{"formula": "the aqueous cleavage of the Zr-O bond of Zr(OH)3-OZr(OH)3 (a cluster model of ZrO2) by OH⁻", "case": "no further explicit waters, etchant at 1 mol/L, hydrolysis", "xc": "r²SCAN-D4/SMD//B3LYP-D4", "remark": "this method missed its lab check; the change with temperature is unreliable; the metal has fewer neighbors than in many solids, so may react far more easily than its film; the metal may hold too few waters; with so few waters the barrier may be far off; ωB97M-V's barriers on metals are below measured ones; forms with a further bridge, which can be much lower, were left out", "log₁₀(k_TST/s⁻¹) per bond (80 °C, [etchant] = 1 M)": 1.5}
{"formula": "amorphous phase of In-Ga-Zn-O with 1:4:1 cation stoichiometry", "case": "O atom (neighbours Ga at 1.82 Å (which has 4 O), Ga at 1.87 Å (4 O), Ga at 2.19 Å (5 O); 2.62 Å from the defect) at an O vacancy (charge +2; the missing O was bonded to 2 Ga and 1 Zn; nearest metals Ga at 1.6 Å, Ga at 2.4 Å, Zn at 2.7 Å, Ga at 3.0 Å and Ga at 3.5 Å)", "xc": "HSE06 on r²SCAN geometries", "remark": "such values missed their lab check; a learned potential made the glass; includes a lasting rearrangement of the glass", "¹⁷O C_Q [MHz]": 6.26, "EFG asymmetry parameter η": 0.20}
{"formula": "bare InP(110) surface", "case": "surface In atom (bonded to 2 P, and to F and Cl of the adsorbate; 0.7 Å below the adsorbate-free surface's top heavy atom) beside reacted ClF3 (split into Cl (on In and P), 2 × F (on In) and F (on P)), surface concentration Γ = 0.68 nm⁻²", "xc": "PBEsol ΔSCF on r²SCAN+rVV10 geometries", "remark": "its lab check passed, but had no case like this; its calibration, in a metal, may not carry over; other products may be lower", "In 3d5/2 core-level binding energy (CLBE, from the surface's pre-adsorption vacuum level, aligned to one measured peak) [eV]": 449.71}
{"formula": "the reaction SiH2Cl2* → SiH2Cl* + Cl* on Si-terminated CoSi2(111) precovered with 5.4 Co per nm²", "case": "1.12 nm² cell", "xc": "RPBE//rev-vdW-DF2", "remark": "the barrier may be far too high, as the path may not begin at the reactant's lowest pose; the program warned about an electronic state", "Ea of the reverse step, with the products adsorbed apart as the reference [eV]": 2.02, "apparent activation barrier, referenced to the gas-phase reactant [eV]": 0.37}
{"formula": "gaseous B2Br4", "case": "name: diboron tetrabromide", "xc": "G0W0@ωB97X-D3(BJ)//ωB97X-D3(BJ)", "remark": "not checked against measurements", "EB of occupied level 9 (numbered from the HOMO, degenerate levels grouped) [eV]": 24.5, "EB of occupied level 10 (numbered from the HOMO, degenerate levels grouped) [eV]": 25.3}
{"formula": "tetragonal BaTiO3", "sg": "P4mm", "case": "Au on Ba's site, in the growth that favours it most, with chemical potentials relative to the elements of 0 eV for Au and -5.78 eV for Ba", "xc": "r²SCAN with HSE06 band edges", "remark": "the perfect host is probably unstable at 0 K; not checked against measurements", "formation energy in the +1 charge state with the Fermi level at the valence band maximum [eV]": 0.83, "formation energy in the 0 charge state with the Fermi level at the valence band maximum [eV]": 3.03, "formation energy in the -1 charge state with the Fermi level at the valence band maximum [eV]": 4.36, "defect formation energy at mid-gap [eV]": 2.48}
{"formula": "cluster of 5 Nb atoms on a WS₂ monolayer", "case": "lowest-energy structure found, unreacted with the surface", "xc": "PBEsol", "remark": "the same calculation in r2SCAN+rVV10 missed its lab check; the intact adatom is only metastable", "binding energy per atom relative to isolated adatoms (positive = bound) [eV]": 2.56, "dissociation energy for loss of one atom as an isolated adatom [eV]": 3.47}
{"formula": "a-SiO₂ with free OH groups (restructured, HF uptake of 1.4 molecules nm⁻²)", "case": "1.45 nm² supercell", "xc": "r²SCAN+rVV10", "remark": "a rebuilt layer, which a real surface needn't reach; one patch of a glass that a learned potential made", "mean Bader charge of added H bonded to 1 O [e]": 0.62, "d(H-O), mean for added H bonded to 1 O [Å]": 0.964}
{"formula": "excess Mn atom dissolved in methylated organosilicate (SiCOH), one –CH3 per Si", "case": "q = 0, cell-to-cell mean", "xc": "r2SCAN", "remark": "not checked against measurements; the glass is a bond-switching model; an electronic state is unsure", "barrier to diffuse 10 Å from its lowest-energy site [eV]": 2.26}
{"formula": "OH-terminated anatase TiO₂(001) (4.7 terminal OH nm⁻²)", "case": "F atom (bonded to Cl) of intact adsorbed ClF3, surface concentration Γ = 0.78 nm⁻²", "xc": "r²SCAN on r²SCAN+rVV10 geometries", "remark": "the real surface's full reconstruction is left out; partly dissociated, with a bond stretched by over 18%; less sure, as electrons probably drifted into a level that the hole pulls down", "Bader charge on core-ionised F, counting the hole's positive charge [e]": 0.06, "number of electrons gained by the adsorbate on core-hole formation from Bader analysis, which overestimates the charge transfer": 0.42}
{"formula": "single cobalt adatom on Cu(100) whose surface layer is a quarter Au", "xc": "r²SCAN+rVV10", "remark": "not checked against measurements; the added element's arrangement is assumed", "minimum activation energy for surface diffusion by hopping [eV]": 0.652}
{"formula": "bare Ag(111) surface", "case": "ordered monolayer of the phosphonic acid C8H19O3P (R-PO(OH)2 → RPO3* + H2, R = octyl), areal density 3.97 nm⁻², 2-molecule supercell", "xc": "rev-vdW-DF2", "remark": "this kind of calculation missed its lab check; such tilts were far too large", "average chain tilt angle with respect to the surface normal [°]": 45.5}
{"formula": "HfF4(100)", "case": "ligand transfer F* + Ti(NMe2)4 → NMe2* + TiF(NMe2)3, which hands NMe2 to a top Hf atom (originally bonded to 6 F), 1.52 nm² cell", "xc": "r²SCAN+rVV10", "remark": "this method missed its lab check on barriers; a higher saddle may lie on the way; a lower path may exist; a more strongly bound state lies off this path", "max_(i<j) (Ej − Ei) along the reaction path, including desorption [eV]": 1.50}
{"formula": "bare Ir(111)", "case": "surface Ir atom (bonded to 9 Ir, and to C of the adsorbate; level with the adsorbate-free surface's top heavy atom) beside intact adsorbed (1,3-cyclohexadiene)(methylcyclopentadienyl)iridium, coverage 0.98 per nm²", "xc": "r²SCAN+rVV10", "remark": "partly dissociated, with a bond stretched by over 18%", "shortest Ir–Ir bond length [Å]": 2.69, "longest Ir–Ir bond length [Å]": 2.78, "distance from surface Ir to the bonded C atom of the adsorbate [Å]": 2.10}
{"formula": "zinc blende SZn", "case": "Ag at an interstitial site, under the most favourable growth conditions for the dopant, Δμ_Ag = 0 eV relative to the elemental phase", "xc": "r²SCAN with HSE06 band edges", "remark": "a lower state may be missing; not checked against measurements", "formation energy in the +1 charge state with the Fermi level at the valence band maximum [eV]": 0.68, "formation energy in the 0 charge state with the Fermi level at the valence band maximum [eV]": 3.86, "formation energy in the -1 charge state with the Fermi level at the valence band maximum [eV]": 6.92, "defect formation energy at mid-gap [eV]": 2.37}
{"formula": "amorphous indium gallium oxide with an atomic In:Ga ratio of 1:1", "case": "Ga atom (neighbours O at 1.84, 1.86 and 1.92 Å; H at 1.57 Å; nearest metal Ga at 3.25 Å; 1.57 Å from the defect) at an O vacancy holding one H (charge 0; as H on metal; the missing O was bonded to 3 In and 1 Ga; nearest metals Ga at 2.1 Å, In at 2.5 Å, In at 2.7 Å, In at 3.2 Å and In at 3.2 Å)", "xc": "r2SCAN", "remark": "a learned potential made the glass; this form is never the stable one in HSE06", "s contribution to the local spin moment in the PAW sphere [electrons]": 0.006, "p-orbital spin population in the atom's PAW sphere [electrons]": 0.010, "d-projected spin population within the atomic PAW sphere [electrons]": 0.001}
{"formula": "reaction ScCp3* + H* → ScCp2* + CpH* on Al/Sc-terminated Al3Sc(111) precovered with 6.9 H per nm²", "case": "supercell area of 2.03 nm²", "xc": "harmonic transition-state theory on RPBE//rev-vdW-DF2", "remark": "the surface itself rearranges; the search may have missed a lower arrangement of the layer; a lower path, on which other bonds change too, may exist; only an estimate, as no saddle converged; may be too fast, as any rise to the separated fragments isn't counted", "log10(kf/s⁻¹) at 200 °C, per site at unit coverages": -2.4, "log10(kf/s⁻¹) at 300 °C, per site at unit coverages": 0.5, "log10(kf/s⁻¹) at 400 °C, per site at unit coverages": 2.5}
{"formula": "Au", "sg": "Fm-3m", "case": "N trapped at a vacancy, N next to 3 Au", "xc": "r²SCAN+rVV10 on rescaled r²SCAN geometries", "remark": "not checked against measurements", "binding energy Eb between the vacancy and the N interstitial (zero-point vibrations omitted, positive if binding is favourable) [eV]": 0.19, "Eb(N–vacancy) for interstitial N (positive = bound, incl. r²SCAN ZPE) [eV]": 0.21}
{"formula": "InGaZnO4", "sg": "P2/m", "case": "F on O's site next to Li on Zn's site, with its cations ordered, on the O site with 3 In + 1 Zn neighbours at a mean 2.12 Å, net spin 1 μB at charge +1 and 0 μB at charge 0, in a metastable form at charge +1", "xc": "HSE06", "remark": "from an extrapolated curve; such values missed their lab check", "Franck–Condon shift dFC in charge state +1, from the geometry of charge state 0 [eV]": 0.88, "electron–phonon coupling strength (Huang–Rhys factor) in charge state +1, from the geometry of charge state 0": 26}
{"formula": "monoclinic HfO₂", "sg": "P2₁/c", "case": "Ti–Li defect pair (Ti_Hf–Liᵢ), net magnetization 0 μB (q = +1), 1 μB (q = 0)", "xc": "r2SCAN", "ΔQ in the one-dimensional configuration coordinate diagram (+1/0) [amu^½ Å]": 1.68, "largest atomic displacement between the +1 and 0 charge states [Å]": 0.11}
{"formula": "beta-Ga2O3", "sg": "C2/m", "case": "Zr on Ga's site next to a vacancy of Ga, on the Ga site with 4 O neighbours at a mean 1.84 Å and the Ga site with 6 O neighbours at a mean 2.00 Å, net spin 1 μB at charge -1 and 0 μB at charge -2, in a metastable form at charge -1 and -2", "xc": "DD-r²SCAN", "remark": "one charge is never the lowest (negative U); such values missed their lab check", "Eem for electron capture at q = -1 (vertical, if radiative) [eV]": 1.23, "vertical optical ionization energy, electron to the conduction band, initial charge state -2 [eV]": 3.94}
{"formula": "AlRu", "sg": "Pm3̄m", "case": "C-H pair (interstitial C and interstitial H), CsCl prototype, 108-site supercell, pair distance 3.10 Å, 1 common host neighbour, C coordinated by 2 Al and 4 Ru, H by 2 Ru and 2 Al", "xc": "r2SCAN", "V_rel(pair) − ΣV_rel(isolated defects) [Å^3]": 0.1, "largest shift in position of any host atom [Å]": 0.44, "partial charge on carbon from Bader analysis [e]": -1.52, "d_min(C-Al) [Å]": 1.93, "partial charge on hydrogen from Bader analysis [e]": -0.51, "d_min(H-Ru) [Å]": 1.67}
{"formula": "ScAl7N8", "sg": "Cm", "case": "Bi on Al's site, an ordered alloy, on the 2a site with 4 N neighbours at a mean 1.91 Å", "xc": "HSE06", "emission linewidth at room temperature for electron capture by the +1 charge state [eV]": 0.56}
{"formula": "h-BN", "sg": "P6₃/mmc", "case": "N–vacancy defect pair (N_B–V_B), at the measured lattice, charge +1, spin 1, about C2v symmetry, nucleus: B with 3 N at 1.42 to 1.44 Å, 2.5 Å from the atom with the most spin, mean of 2 alike", "xc": "r²SCAN on HSE06 geometries", "¹¹B nuclear quadrupole coupling eQV_zz/h [MHz]": 3.61, "spin density integrated over the atom's Voronoi cell [electrons]": 0.022}
{"formula": "O vacancy decorated with H and F near the interface of amorphous SiO₂ on amorphous InGaZnO₄", "case": "at a depth of 2.2 Å in amorphous InGaZnO₄ from interface 1", "xc": "HSE06", "remark": "one site in one model; a lower structure may be missing; not checked against measurements", "E_bind (free H and F atom reference, >0 = bound), q = +2 in both initial and final states [eV]": 8.07, "Eb (>0 bound, free-atom H and F reference) with EF at the valence band edge of a-InGaZnO₄ [eV]": 8.07, "H+F co-passivation binding energy relative to one free atom of each (positive if bound), Fermi level at the center of the amorphous InGaZnO₄ bandgap [eV]": 8.07}
{"formula": "clean Rh(111) surface", "case": "band of the Rh-O stretch of O bonded to C and Rh (one mode per cell) at the reacting site after the step CoCp(CO)2 → Co(C5H5)(CO)* + CO*, 1.0 nm² surface cell", "xc": "PBEsol", "remark": "not checked against measurements; the product may have lower forms", "integrated IR absorption intensity per cell, polarised along the surface normal [km/mol]": 0.2}
{"formula": "SiH2(NEt2)2 adsorbed on bare β-Si3N4(0001)", "case": "coverage 0.67 per nm², reacted: split into SiC8H21N2 (on N and Si) and H (on Si), 1 Si-H bond opened", "xc": "rev-vdW-DF2//r²SCAN+rVV10", "remark": "not checked against measurements; the surface is metastable, as it has a lower form; other products may be lower", "ΔE_ads, reactive, from the gas phase (exothermic < 0) [eV]": -4.92}
{"formula": "TaSi2", "sg": "P6222", "case": "Zr migration by the vacancy mechanism, on Ta's site, paired with a vacancy of Ta", "xc": "RPBE on r²SCAN geometries", "remark": "the same calculation in r2SCAN missed its lab check; an upper bound", "Ea for diffusion at constant cv [eV]": 5.28}
{"formula": "Ti-N bond-breaking reaction in wet etching of an oxidized titanium nitride surface (modeled as the cluster TiF₃-NH₂) by aqueous OH⁻", "case": "hydrolysis reaction, 3 additional explicit waters, etchant concentration 1 mol/L", "xc": "B3LYP-D4/C-PCM", "remark": "this method missed its lab check; the metal has fewer neighbors than in many solids, so may react far more easily than its film; the metal may hold too few waters; ωB97M-V's barriers on metals are below measured ones", "free energy difference at 25 °C between the two points that fix the ωB97M-V barrier (upper minus lower) [kJ/mol]": 32.2}
{"formula": "single Re adatom on clean GaN(101̄0)", "xc": "transition-state theory on rev-vdW-DF2 with r²SCAN+rVV10's prefactor", "remark": "the same calculation in r2SCAN+rVV10 missed its lab check on barriers; the adatom is metastable, as it's lower once it enters or rearranges the surface; assumes that the spin changes freely along the path", "per-path rate constant for hopping in the lowest-barrier direction at 25 °C [s⁻¹]": 1.2e-06, "per-path rate constant for hopping in the lowest-barrier direction at 100 °C [s⁻¹]": 0.0071, "per-path rate constant for hopping in the lowest-barrier direction at 250 °C [s⁻¹]": 140, "per-path rate constant for hopping in the lowest-barrier direction at 400 °C [s⁻¹]": 34000}
{"formula": "InP (F-43m) with Y on 6.25% of the In sites (1.2×10²¹ cm⁻³)", "case": "periodic array of neutral dopants, at the undoped r2SCAN+rVV10 lattice, no spin-orbit coupling", "xc": "r2SCAN", "remark": "not checked against measurements", "conduction-band velocity normalised to the undoped value, after correction for supercell folding, at the energy to which one electron per dopant would fill the band": 0.96, "unfolded conduction-band spectral weight at the Fermi level expected for one electron per dopant [%]": 79, "projection of the conduction band onto Y atoms at the Fermi energy for one electron per dopant atom [%]": 4.5, "host CB weight on the substitution site before doping (at EF for one electron per dopant) [%]": 3.7}
{"formula": "HfSiO4", "sg": "I41/amd", "case": "Al on Si's site next to Al on Si's site, charge 0", "xc": "r2SCAN", "remark": "such values missed their lab check", "ΔEB(O 1s) w.r.t. perfect bulk (initial-state approx., 1 atom, 1.5 Å from defect center) [eV]": 2.77, "ΔEB(O 1s) w.r.t. perfect bulk (initial-state approx., 1 atom, 1.7 Å from defect center) [eV]": 2.96, "O 1s ΔBE (initial state, defective minus perfect crystal, 2-atom average at 2.0 Å from the defect center) [eV]": -0.80, "ΔEB(O 1s) w.r.t. perfect bulk (initial-state approx., 1 atom, 2.2 Å from defect center) [eV]": -0.87, "ΔEB(O 1s) w.r.t. perfect bulk (initial-state approx., 1 atom, 2.3 Å from defect center) [eV]": -0.54, "initial-state ΔEB(O 1s), defective minus perfect crystal, for a single atom 3.4 Å from the defect centre (lower signed value of 2 site types there) [eV]": -0.67}